Formula	System	Method	Distance between the Cu-Cu neighbours that the load stretches most (at the highest stress) [Å]	Radius of the largest void, to the nearest nucleus (at the highest stress) [Å]	Largest lateral slip between neighbouring atoms (at the highest stress) [Å]
Se solute occupying a host-atom site in the Σ5 (310)/[001] symmetric tilt GB of fcc Cu	one Se atom per 0.20 nm² of boundary, pulled along its normal at 0 K with the lateral lattice held, 40-site bicrystal 3.6 Å across at its narrowest with boundaries 12 Å apart, strain counted from the clean bicrystal's length	r²SCAN	3.55	2.2	0.2